According to r²SCAN, the gallium aluminum phosphide Ga3AlP4 (P3m1) has a volume of 20.3 Å³ per atom.
According to r2SCAN+D3(BJ), H (I4/mmm) (at 1 gigapascals) (remark: doubtful: two programs disagree under rVV10) has a lowest optical phonon at the zone centre (negative if imaginary) of 244.1 cm⁻¹.